First-principles data

When an O atom (bonded to 3 In and 1 Ga; 3.01 Å from the defect) at an O vacancy (charge +2; the missing O was bonded to 4 In; nearest metals In at 2.2 Å, In at 2.4 Å, In at 2.6 Å, In at 2.7 Å and In at 3.5 Å) in amorphous In-Ga oxide (In:Ga = 2:1) is calculated with r2SCAN (remark: such values missed their lab check; a learned potential made the glass), the nuclear quadrupole coupling constant C_Q of ¹⁷O is 2.57 MHz and the asymmetry parameter η of the electric field gradient tensor is 0.76. We ran HSE06 on r²SCAN geometries on an O atom (bonded to 3 In and 1 Zn; 3.68 Å from the defect) at interstitial H (charge -1; as a hydroxyl; nearest metals Zn at 2.5 Å, Zn at 2.6 Å, Zn at 2.6 Å, In at 2.7 Å and In at 2.8 Å) in In-Zn-O in the amorphous phase (In:Zn at. ratio 2:1) (remark: such values missed their lab check; a learned potential made the glass; it may ionize in a larger cell; metals trap two of the electrons, and in HSE06 such forms are almost never as stable as charge +1) and found that its nuclear quadrupole coupling constant C_Q of ¹⁷O is -2.15 MHz. We ran HSE06 on r²SCAN geometries on an O atom (bonded to 1 In and 2 Ga; 2.91 Å from the defect) at interstitial H (charge +1; as a hydroxyl; nearest metals Ga at 2.3 Å, Ga at 2.5 Å, Ga at 2.6 Å, In at 2.8 Å and In at 2.9 Å) in In-Ga-O in the amorphous phase (In:Ga at. ratio 1:2) (remark: such values missed their lab check; a learned potential made the glass) and found that its nuclear quadrupole coupling constant C_Q of ¹⁷O is 6.22 MHz. We ran r2SCAN on an O atom (bonded to 2 Ga and 1 Zn at 1.84 to 2.33 Å) in amorphous In-Ga-Zn oxide (In:Ga:Zn = 1:2:1) (defect-free, quenched sample 7) (remark: such values missed their lab check; a learned potential made the glass) and found that its nuclear quadrupole coupling constant C_Q of ¹⁷O is 5.06 MHz and its asymmetry parameter η of the electric field gradient tensor is 0.57. We ran r2SCAN on an O atom (bonded to 2 In and 2 Ga; 3.65 Å from the defect) at interstitial H (charge +1; as a hydroxyl; nearest metals Ga at 2.4 Å, Ga at 2.4 Å, Ga at 2.7 Å, In at 3.1 Å and Ga at 3.1 Å) in amorphous In-Ga-Zn oxide (In:Ga:Zn = 1:4:1) (remark: such values missed their lab check; a learned potential made the glass) and found that its nuclear quadrupole coupling constant C_Q of ¹⁷O is -2.65 MHz and its asymmetry parameter η of the electric field gradient tensor is 0.89. When an O atom (bonded to 2 In and 2 Zn; 3.29 Å from the defect) at interstitial H (charge -1; as H on metal; nearest metals Zn at 1.6 Å, Zn at 1.7 Å, In at 3.3 Å, Zn at 3.5 Å and In at 3.6 Å) in In-Zn-O in the amorphous phase (In:Zn at. ratio 1:1) is calculated with HSE06 on r²SCAN geometries (remark: such values missed their lab check; a learned potential made the glass; usually not the lowest form at this charge), the nuclear quadrupole coupling constant C_Q of ¹⁷O is 3.14 MHz. We ran LAK on r²SCAN geometries on an O atom (neighbours In at 2.11 Å (which has 5 O), In at 2.14 Å (5 O), In at 2.20 Å (5 O); 3.22 Å from the defect) at an O vacancy (charge +2; the missing O was bonded to 3 In; nearest metals In at 2.3 Å, In at 2.5 Å, In at 3.0 Å, In at 3.6 Å and In at 3.7 Å) in In-Zn-O in the amorphous phase (In:Zn at. ratio 5:1) (remark: such values missed their lab check; a learned potential made the glass; includes a lasting rearrangement of the glass; the sign means little, as η is near 1) and found that its nuclear quadrupole coupling constant C_Q of ¹⁷O is 3.82 MHz and its asymmetry parameter η of the electric field gradient tensor is 0.95. When an O atom (bonded to 4 Zn; to 1 Ga and 3 Zn without the defect; 2.36 Å from the defect) at an O vacancy with one H 3.9 Å away (charge -1; as H on metal; the missing O was bonded to 1 Ga and 3 Zn; the metals nearest to the vacant site are Zn at 1.5 Å, Zn at 1.6 Å, Zn at 1.8 Å, Zn at 2.0 Å and Zn at 3.3 Å) in Ga-Zn-O in the amorphous phase (Ga:Zn at. ratio 1:2) is calculated with HSE06 on r²SCAN geometries (remark: such values missed their lab check; a learned potential made the glass; metals trap two of the electrons, and in HSE06 such forms are almost never as stable as charge +1), the nuclear quadrupole coupling constant C_Q of ¹⁷O is -1.66 MHz.